Computed values

| Compound | System | Theory | Remark | Transition-state interatomic distance of the Sn–H bond made in the reaction [Å] | d(C–H) at the TS (bond cleaved) [Å] | d(Sn–N) at the TS (bond cleaved) [Å] | Lower bound on the imaginary vibrational wavenumber of the transition state [cm^-1] |
|---|---|---|---|---|---|---|---|
| hydroxylated rutile SnO2(110), with 4.7 terminal OH and 4.7 bridging OH per nm² | reaction O-Sn(NMe2)3* → O-SnH(NMe2)2* + MeN=CH2 (β-hydride elimination; following O-H* + Sn(NMe2)4 → O-Sn(NMe2)3* + HNMe2; the grafted Sn is bonded to one O and one OH of the surface), 1.29 nm² cell | r2SCAN+rVV10 | other bonds change too; sensitive to the slab's thickness | 1.87 | 1.58 | 2.32 | 858 |